Formula  Case  Theory  Remark  Result
O_i in a-InGaZnO₄ (quench rate 270 K/ps)  at a site where it rests at charge 0 as a peroxide ion, with O bonded to Zn at 2.00 Å, In at 2.09 Å, and O bonded to In at 2.12 Å, Zn at 2.27 Å, Zn at 2.32 Å, Fermi level at the conduction band minimum, against ½O2  HSE06 (relaxed in HSE06)  a learned potential made the glass; not checked against measurements, and a related check on crystals missed; one site in one model; includes a lasting rearrangement of the glass  formation energy of the defect in the -2 charge state -1.83 eV
perovskite SrTiO₃ with 2 Er substituting for Ti and 1 O vacancy per 8 formula units  lowest arrangement found, stress-free, space group P1, pseudocubic axes a ≤ b ≤ c  LDA  not checked against measurements  a-axis length 3.924 Å; cell parameter along the b axis 3.924 Å; unit cell parameter c 4.003 Å; cell volume per formula unit 61.63 Å3; mean metal–anion–metal bridging angle between octahedra 160.5 degrees; maximum angular distortion of the unit cell from 90° 0.2 degrees